DFT results

Cs2TbYS4 (P-3m1) | r²SCAN+rVV10 | me*: 0.50 m₀
Ba2MgB2S6 (R-3m) | r2SCAN | me*: 0.45 m₀
NiIn2PuO8 (C2/m) | r²SCAN+U | me*: 1.50 m₀
K2Pb(SeO4)2 (R-3m) | r2SCAN | me*: 0.61 m₀
Li3Mg2WO6 (C2/m) | r²SCAN+U | me*: 4.00 m₀
LiBH3 (C2/m) | r2SCAN | me*: 0.62 m₀
Tl2MnPa2S6 (C2/m) | r²SCAN+rVV10 | me*: 3.60 m₀
CaMnSe2 (R-3m) | r2SCAN | me*: 0.71 m₀